Computed values

| Crystal | Space group | Case | Functional | Remark | Result |
|---|---|---|---|---|---|
| AgCuN4P2 | #17 | 2/2 SL | DD-RSH-CAM | - | calculated bandgap 4.37 eV |
| Hg4Mg2S4SeTe | #8 | - | DFT-HSE06 | - | calculated bandgap 1.23 eV |
| CdHgNd2 | #123 | 1/1 SL | LDA+U | doubtful: the run may have ended in a false, metastable or unconverged electronic or spin state | electronic density of states near the Fermi level (within about 0.4 eV) 0.795 states/eV per atom; electron spin polarization in an energy window around E_F 17.15 %; max. atomic spin moment m_s 3.857 μB |
| BaSe4SrTe2 | #4 | 2/2 SL | DFT-PBEsol | - | heat of formation -1.06 eV per atom |